DFT results

InPtZn in Imma, #74 was studied in PET-OMat-S (machine-learned potential), where its bulk elastic modulus equals 103 GPa.

HfZrCN in R3m, #160 was studied in DFT-PBEsol, where its average volume per atom equals 12.0 Å3/atom.

Within DFT-PBEsol, Pb<sub>3</sub>ZrTi<sub>2</sub>O<sub>9</sub> in Pmm2, #25 ((001) biaxial strain, ε = -1%) is found to have a ΔE vs. the undeformed cell of 1.268 meV per atom and a mean biaxial stress (tension positive) of -1.420 GPa.

Within DFT-PBEsol, Li<sub>2</sub>MnO<sub>2</sub>F in Cc, #9 (remark: doubtful: the gap is so narrow that the bands may be inverted) is found to have an effective mass of electrons of 0.59 m₀.

Within DFT-PBE, Ta<sub>2</sub>NbN<sub>3</sub> in Cm, #8 ((001) biaxial strain, ε = -1.6%) is found to have an average volume per atom of 10.7 Å3/atom.

Pt2Ni2SiGe3 in Pm (+1.5% biaxial strain in the (010) plane) was studied in WC, where its density of states within about 0.2 eV of the Fermi energy equals 0.322 states/eV per atom.

Within PBE+rVV10L, Cd5BeS3Se3 in P3m1 is found to have an effective mass of electrons of 0.11 m₀.

CuInF<sub>4</sub> in R-3m, #166 was studied in SevenNet-l3i5 (machine-learned potential) (remark: without LO-TO splitting), where its highest Γ-point phonon frequency equals 371 1/cm.

Within DFT (r2SCAN), Zn<sub>2</sub>Hg<sub>3</sub>SeTe<sub>4</sub> in Imm2, #44 is found to have an average volume per atom of 31.4 Å3/atom.

Within EAM (force field), CoAg in P3m1 (-1.5% biaxial strain in the (0001) plane) is found to have an average volume per atom of 14.0 Å3/atom.

Within DFT-PBE, CsSrF3 in Pm-3m (on the lattice of CsHgF3) is found to have a lowest optical phonon frequency at Γ (imaginary shown as negative) of 33.08 1/cm, an average electronic part of the relative permittivity of 2.300, a polarization-averaged long-wavelength refractive index of 1.516 and an optical anisotropy Δn (n<sub>e</sub> − n<sub>o</sub>) of 0.000.

calcium zirconate (CaZrO<sub>3</sub>) in P4mm, #99 (using the PbZrO<sub>3</sub> cell parameters) was studied in DFT (r2SCAN), where its effective mass of electrons equals 0.67 m₀.